Simulation summary

## non-crystalline WO3, reaction W-O + H2O → W-OH + H-O of one molecule with one W-O bond, at one 1.84 Å bond picked for a low product, with the attacked W bonded to 4 O, and the leaving O to 2 W at an angle of 122° to the bond, in the product
r2SCAN+rVV10 results
remark: a learned potential made the glass; its cells are open ones, with large voids
net Bader charge of the tungsten atom under attack: 2.93 e
Bader charge q(O) of the leaving atom: -1.16 e
net Bader charge on the reacting molecule's O: -1.08 e
net atomic charge of the transferred H from Bader analysis: 0.70 e